compound, space group, theory, result
trigonal Cs1 Ir17 Nb2, "P-3m1, no. 164", r2SCAN meta-GGA, bulk modulus 101 GPa
triclinic Al23 B8 N32 Sn1, "P1, no. 1", r2SCAN meta-GGA, energy above competing phases 256 meV/atom